Computed values

Task: estimate the DFT (LDA) result for As1 Cl1 Se1 in C2/m, #12.
Answer: hole mass (harmonic mean over directions) 0.824 m_e

Task: estimate the DFT (LDA) result for Cs3 H4 Pd2 Rb1 in Amm2, #38.
Answer: hole mass (harmonic mean over directions) 0.838 m_e and energy of mixing from Cs2PdH2 and Rb2PdH2 in the I4/mmm structure 5.007 meV/atom

Task: estimate the DFT (PBEsol) result for Mg4 Nb1 O9 Ta1 in P3c1, #158 (remark: doubtful).
Answer: hole mass (harmonic mean over directions) 2.751 m_e

Task: estimate the DFT (r2SCAN) result for Cd1 Hg1 Mg1 S3 in Imm2, #44.
Answer: hole mass (harmonic mean over directions) 0.414 m_e

Q: What does DFT (PBEsol) give for Ga1 In3 O8 Pb2 in R-3m, #166?
A: The hole mass (harmonic mean over directions) is 1.033 m_e and the energy of mixing from PbIn2O4 and PbGa2O4 in the Fd-3m structure is -11.20 meV/atom.

Task: estimate the r2SCAN+D4 result for Ca1 Rb2 S1 Se3 Zn2 in Cm, #8 (remark: doubtful).
Answer: hole mass (harmonic mean over directions) 0.801 m_e

Q: What does DFT (r2SCAN) give for Cu4 Hg2 S1 Si2 Te7 in P1, #1?
A: The hole mass (harmonic mean over directions) is 0.228 m_e and the energy of mixing from Cu2HgSiS4 and Cu2HgSiTe4 in the Pmn21 structure is 14.01 meV/atom.

Q: What does DFT (PBEsol) give for Mg1 O4 W1 in I4_1/a, #88 (remark: doubtful)?
A: The hole mass (harmonic mean over directions) is 1.801 m_e.

Task: estimate the SCAN result for As1 B3 P1 Sb1 in Cm, #8.
Answer: hole mass (harmonic mean over directions) 0.248 m_e

Task: estimate the MVS result for O7 Sb2 Te2 in C2/m, #12 (remark: doubtful).
Answer: hole mass (harmonic mean over directions) 1.212 m_e

Task: estimate the DFT (LDA) result for Ge3 O8 Zr1 in P2, #3 (remark: doubtful).
Answer: hole mass (harmonic mean over directions) 2.253 m_e

Q: What does DFT (PBEsol) give for Al2 B2 P3 Sb1 in R3m, #160?
A: The hole mass (harmonic mean over directions) is 0.304 m_e, the shear modulus (Hill average) is 60.01 GPa, the Young's modulus (Hill average) is 149.8 GPa, the elastic constant C11 is 181.1 GPa and the elastic constant C12 is 51.89 GPa.

Q: What does vdW-DF2 give for Sr4SbAsBr2 in I-4m2?
A: The hole mass (harmonic mean over directions) is 0.609 m_e, the shear modulus (Hill average) is 17.28 GPa, the Young's modulus (Hill average) is 43.36 GPa, the highest zone-centre vibration of the computed cell is 160.4 cm⁻¹, the Poisson's ratio (Hill average) is 0.255 and the longitudinal speed of sound in a polycrystal is 3.617 km/s.

Task: estimate the DFT (r2SCAN) result for a two-dimensional crystal of S1 Se1 W1 in Pmma, #51 (N = 2 layers).
Answer: hole mass (harmonic mean over directions) 1.089 m_e

Q: What does DFT (r2SCAN) give for Cd8Zn2S2Te5Se3 in C2?
A: The hole mass (harmonic mean over directions) is 0.257 m_e and the energy of mixing from Cd4ZnSTe4 and Cd4ZnSSe4 in the Imm2 structure is 5.307 meV/atom.

Q: What does DFT (r2SCAN) give for B1 Cl2 H8 In1 Na4 O8 in P-4m2, #115 (remark: doubtful)?
A: The hole mass (harmonic mean over directions) is 6.648 m_e.